ZrCl$_4$ on amorphous Al$_2$O$_3$ bearing 7.2 nm⁻² F, coverage 0.90 × 10¹⁴ cm⁻², molecular state / r2SCAN+rVV10 (remark: one small patch, and a learned potential made the glass; the surface is metastable, as it has a lower form; a bond of the surface opens) / shortest Zr_ads–O_surf bond distance 2.50 Å / shortest Cl_ads–Al_surf bond distance 2.29 Å / shortest Zr_ads–F_surf bond distance 2.14 Å / largest change in zirconium-chlorine bond length on adsorption 0.248 Å
ZrCl$_4$ on a (2×1)-O overlayer at threefold hollows on W(110), θ_O = 1/2 ML, coverage 0.88 × 10¹⁴ cm⁻², molecular state / vdW-DF2 (remark: at best metastable, as a reacted form is lower in r2SCAN+rVV10) / shortest Zr_ads–O_surf bond distance 2.19 Å
ZrCl4 adsorbed on bare anatase TiO2(101), coverage 0.86 per nm², intact / r2SCAN+rVV10 / shortest Zr_ads–O_surf bond distance 2.09 Å / shortest Cl_ads–Ti_surf bond distance 2.48 Å / largest change in zirconium-chlorine bond length on adsorption 0.268 Å